First-principles data

| formula | system | method | remark | NQCC C_Q for ¹⁷O [MHz] |
|---|---|---|---|---|
| a-InGaZnO4 at a low density of 5.53 g/cm³ | O atom (bonded to 1 In, 1 Ga and 2 Zn; 2.67 Å from the defect) at interstitial H (charge +1; as a hydroxyl; nearest metals Zn at 2.4 Å, In at 2.6 Å, In at 2.7 Å, Ga at 2.9 Å and In at 3.4 Å) | HSE06 on r²SCAN geometries | such values missed their lab check; a learned potential made the glass; includes a lasting rearrangement of the glass | 3.81 |